According to r2SCAN+rVV10, CuIn2AsSe2 (I-4m2, no. 119) has an E_f of -0.5 eV atom⁻¹.
According to r2SCAN, CuIr2O6 (copper iridium oxide) (P321, no. 150) has an E_f of -0.8 eV atom⁻¹.
At the r2SCAN level, NdSbSiO6 (P312, no. 149) shows an E_f of -2.7 eV atom⁻¹.
At the r2SCAN level, Ca15RuO16 (calcium ruthenium oxide) (Im-3m, no. 229) shows an E_f of -3.0 eV atom⁻¹.